- 2H-BaNiO3, (11-20) in-plane biaxial strain of +2%: r2SCAN meta-GGA (remark: doubtful) effective mass of electrons 1.50 m0
- La7O5F11 (C2): r2SCAN meta-GGA directionally averaged hole effective mass (harmonic mean) 5.257 m0
- HfZrPd6 (P4/mmm): GGA-PBEsol formation enthalpy -0.86 eV atom⁻¹
- Ag2CdSnSe2Te2 (C2): r2SCAN meta-GGA Hill shear modulus 13.14 GPa, Hill Young's modulus E_H 35.90 GPa, ν (Hill average) 0.366, longitudinal wave velocity of the polycrystalline aggregate 3.275 km/s, isotropic aggregate V_S 1.507 km/s